Simulation summary

We ran optB88-vdW on rhombohedral LuCo3 (No. 166) and found that its net moment is 0.89 μB/atom.
We ran PBEsol on orthorhombic FeOCl (No. 59) (remark: in its own antiferromagnetic order) and found that its net moment is 0.00 μB/atom.